First-principles data

Within harmonic transition-state theory on RPBE//rev-vdW-DF2, *CHOH → *CH + *OH on the Si-terminated (110) facet of Mo₅Si₃ is found to have a 200 °C forward rate constant, log10(k/s⁻¹) of 12.8, a 300 °C forward rate constant, log10(k/s⁻¹) of 12.8, a 400 °C forward rate constant, log10(k/s⁻¹) of 12.9 and a log10 of the reverse rate constant in s⁻¹ at 300 °C, per site at unit coverages of -0.6.

A Sn atom (in C6H20HfN3O3Sn; bonded to 3 O and N, and to 2 O of the surface) of the adsorbed product of the step Sn-O-H* + Hf(NMe2)4 → Sn-O-Hf(NMe2)3* + HNMe2 (earlier: SnCl4 binds at O-H and loses Cl as HCl, then H2O replaces the grafted group's Cl with OH, releasing HCl (three times)) on silanol-terminated SiO₂ (α-cristobalite, (101) face) with 4.9 single ≡Si–OH sites per nm² (surface coverage 0.61 nm⁻²) was studied in r²SCAN on r²SCAN+rVV10 geometries (remark: the product may have lower forms; less sure, as electrons probably drifted into a level that the hole pulls down), where its Bader atomic charge q(Sn) in the core-hole final state, hole charge counted equals 2.75 e and its Bader electrons gained by the adsorbate upon core-hole creation (overestimates the charge transfer) equals 0.22.

Pb on Si's site at the extrinsic stacking fault on (111) in SiC (F-43m) (charge 0) was studied in HSE06 on r²SCAN geometries (remark: not checked against measurements), where its segregation energy at the site closest to the fault plane (negative = bound) equals 0.051 eV and its segregation energy at the lowest-energy site near the fault (negative = bound) equals -0.045 eV.

dissociation of adsorbed P2 into 2 P adatoms on the Si-terminated Mo₃Si(110) surface was studied in optB88-vdW//rev-vdW-DF2 (remark: the same calculation in rev-vdW-DF2 missed its lab check; a bond is so stretched that an adsorbate may be little more than its pieces), where its activation energy from the adsorbed reactant equals 0.24 eV.